Calculated properties

With DFT (r2SCAN), we obtain for the indium–chlorine complex (In_Cd–Cl_Te) in cadmium telluride (CdTe) a metastable (+2/+1) CTL above the VBM of 0.72 eV and a metastable (+1/0) CTL above the VBM of 0.65 eV.